LDA predicts that VMoN2 (P-6m2) has a density of states within about 0.2 eV of the Fermi level of 0.616 states/eV per atom.
LAK predicts that T-phase bismuth iron oxide (lattice parameters set to BiRuO3 values) has a density of states within about 0.2 eV of the Fermi level of 0.157 states/eV per atom, a spin polarisation near the Fermi level of -4.99 % and a largest spin moment on one atom of 4.142 μB. Experimentally, unstrained BiFeO3 (perovskite, R3c) has an ordered moment of 3.7 μB (for Fe, neutron diffraction).
optB88-vdW gives HfZr2N3 (P-3m1) a density of states within about 0.2 eV of the Fermi level of 0.318 states/eV per atom.
LDA predicts that Si2CGe (P-4m2, #115) (+1% biaxial strain parallel to (001)) has a density of states within about 0.2 eV of the Fermi level of 0.180 states/eV per atom, an energy relative to the unstrained cell of 1.976 meV/atom and a mean in-plane stress, positive in tension of 2.002 GPa.
GGA-PBEsol predicts that AuMnZr (C2/m, #12) has a density of states within about 0.2 eV of the Fermi level of 0.806 states/eV per atom, a spin polarisation near the Fermi level of 3.08 % and a largest spin moment on one atom of 3.083 μB.
LDA predicts that bcc gold (remark: doubtful) has a density of states within about 0.2 eV of the Fermi level of 0.268 states/eV per atom.
r²SCAN gives Sn2CGe (R3m, #160) a density of states within about 0.2 eV of the Fermi level of 0.161 states/eV per atom.
GGA-PBEsol predicts that CrSiO4 (Cmmm, #65) has a density of states within about 0.2 eV of the Fermi level of 0.287 states/eV per atom, a spin polarisation near the Fermi level of 100 % and a largest spin moment on one atom of 2.024 μB.
optB86b-vdW gives MoZrN2 (P-3m1, #164) a density of states within about 0.2 eV of the Fermi level of 0.331 states/eV per atom and a mean Fermi velocity of 3.506 10⁵ m/s.
GGA-PBEsol predicts that Sn2In2Ag (I4/mmm, #139) has a density of states within about 0.2 eV of the Fermi level of 0.411 states/eV per atom.
r²SCAN predicts that bcc molybdenum (at p = 6 GPa) has a density of states within about 0.2 eV of the Fermi level of 0.564 states/eV per atom and a mean Fermi velocity of 8.487 10⁵ m/s.
GGA-PBE predicts that RuTiSr2O6 (P4/mmm, #123) has a density of states within about 0.2 eV of the Fermi level of 0.349 states/eV per atom and a largest spin moment on one atom of 0.054 μB.